Simulation summary

| Crystal | Space group | Method | Result |
|---|---|---|---|
| potassium mercury selenide (K6HgSe4) | No. 186 | r2SCAN+rVV10 | lowest zone-center optical phonon frequency 41 1/cm; highest phonon frequency at Γ with the non-analytical term correction 190 1/cm; average frequency of the IR-active modes 110 1/cm |
| K2PdCl4 | P4/mmm | r2SCAN+rVV10 | lowest zone-center optical phonon frequency 87 1/cm; highest phonon frequency at Γ with the non-analytical term correction 338 1/cm |
| Rb2WSe4 (rubidium tetraselenotungstate) | No. 62 | r2SCAN+rVV10 | lowest zone-center optical phonon frequency 20 1/cm; highest phonon frequency at Γ with the non-analytical term correction 330 1/cm |
| MgIn2S4 (magnesium thioindate) | No. 227 | r2SCAN+rVV10 | lowest zone-center optical phonon frequency 55 1/cm; highest phonon frequency at Γ with the non-analytical term correction 383 1/cm |
| SrCaIBr3 | No. 7 | r2SCAN+rVV10 | lowest zone-center optical phonon frequency 30 1/cm; highest phonon frequency at Γ with the non-analytical term correction 243 1/cm; average frequency of the IR-active modes 54 1/cm |
| Tl2CdGeTe4 | No. 121 | r2SCAN+rVV10 | lowest zone-center optical phonon frequency 27 1/cm; highest phonon frequency at Γ with the non-analytical term correction 225 1/cm |
| SiOS | No. 36 | r2SCAN+rVV10 | lowest zone-center optical phonon frequency 128 1/cm; highest phonon frequency at Γ with the non-analytical term correction 1177 1/cm |
| NaCaAs | Pnma | r2SCAN+rVV10 | lowest zone-center optical phonon frequency 74 1/cm; highest phonon frequency at Γ with the non-analytical term correction 246 1/cm |
| HgVO3 | P-1 | r2SCAN+rVV10 | lowest zone-center optical phonon frequency 46 1/cm; highest phonon frequency at Γ with the non-analytical term correction 1019 1/cm; lowest principal value of static εr 11.39 |
| CsCl-type TlBr | Pm-3m | r2SCAN+rVV10 | lowest zone-center optical phonon frequency 45 1/cm; highest phonon frequency at Γ with the non-analytical term correction 114 1/cm; average frequency of the IR-active modes 45 1/cm |
| AgGaGeSe4 | No. 82 | r2SCAN+rVV10 | lowest zone-center optical phonon frequency 48 1/cm; highest phonon frequency at Γ with the non-analytical term correction 292 1/cm |
| actinium silver telluride (AcAgTe2) | No. 113 | r2SCAN+rVV10 | lowest zone-center optical phonon frequency 27 1/cm; maximum vibrational wavenumber 161 1/cm |